Simulation summary

a 5-atom Au cluster on α-cristobalite SiO2(101) with 4.9 single silanols per nm², lowest flat-lying form by r²SCAN+rVV10 => r<sub>min</sub>(Au-Au) within the cluster 2.59 Å, min. distance to a surface hydrogen atom 2.24 Å, net Bader charge of the cluster 0.01 e, net Hirshfeld spin moment of the cluster 0.8 Bohr magnetons, E<sub>adh</sub>, frozen free-cluster reference (positive = bound) 1.55 eV